{"compound": "amorphous InGaZnO4 of low density (4.75 g/cm³)", "system": "O atom (of a hydroxyl; neighbours Zn at 2.05 Å (which has 5 O), In at 2.21 Å (5 O), In at 2.37 Å (6 O); H at 0.981 Å; 0.98 Å from the defect) at interstitial H (charge +1; as a hydroxyl; nearest metals In at 2.6 Å, In at 2.6 Å, Zn at 2.8 Å, In at 2.8 Å and Zn at 3.0 Å), 1 eV broadening, energy scale calibrated to ZnO's measured peak", "method": "r2SCAN with a full core hole", "remark": "such values missed their lab check; a learned potential made the glass", "O K-edge XANES onset energy at σ = 0.25 Mb [eV]": 533.20, "normalized first moment of the O K-edge XAS spectrum over 528–548 eV [eV]": 539.18, "O K-edge NEXAFS peak position (1st of 3) [eV]": 536.4, "O K-edge absorption peak energy (2nd of 3 peaks) [eV]": 538.1, "position of the 3rd of 3 oxygen K-edge X-ray absorption peaks [eV]": 546.2}